DFT results

monoclinic Zn2NiSeO6 (C2/c) | r2SCAN+U shifted to the HSE06 gap | refractive index at 589 nm (along a) 2.03 | refractive index at 589 nm (along b) 2.07 | refractive index at 589 nm (perpendicular to the ab plane) 2.07
cubic Sr3Pd4Ge4 (I-43m) | r2SCAN | states at the Fermi level 0.57 per eV per atom
CaTeO3 (Pca21) | r2SCAN+rVV10 | mean Bader charge (Ca) 1.63 e | mean Bader charge (Te) 2.31 e | mean Bader charge (O) -1.31 e
C14 PuOs2 | r2SCAN | plasma frequency 2.91 eV | rms Fermi velocity 2.16 ×10⁵ m/s | resistivity times mean free path 15.0 ×10⁻¹⁶ Ω m² | lowest plasma frequency 2.62 eV | highest plasma frequency 3.40 eV | resistivity times mean free path along best axis 12.0 ×10⁻¹⁶ Ω m²
SrAu2Se2 (I41/amd) | r2SCAN+rVV10 | mean Bader charge (Sr) 1.54 e | mean Bader charge (Au) -0.05 e | mean Bader charge (Se) -0.72 e
rhombohedral La2NiCoO6 (R-3) | r2SCAN+U | magnetic moment 0.30 μB per atom
trigonal V7S8 (P3121) | r2SCAN | theoretical least direct gap 0.13 eV
Ca2RhO4 (I41/acd) | r2SCAN | site moments (Rh) 0.52 μB
tetragonal NdCo2Ge2 (I4/mmm) | r2SCAN | mean Bader charge (Nd) 1.57 e | mean Bader charge (Co) -0.24 e | mean Bader charge (Ge) -0.54 e
Ba5ZnI4 (I4/m) | r2SCAN+rVV10 | mean Bader charge (Ba) 1.17 e | mean Bader charge (Zn) -1.83 e | mean Bader charge (I) -1.00 e
orthorhombic CaAg5Al7 (Imm2) | r2SCAN | volume 17.7 Å³ per atom
orthorhombic Cu2NpIrO8 (Cmmm) | r2SCAN+U | field gradient Vzz (Cu) -19.3 ×10²¹ V/m² | field gradient's asymmetry (Cu) 0.16 | quadrupole coupling size (Cu) 103 MHz | highest NQR line (Cu) 51.6 MHz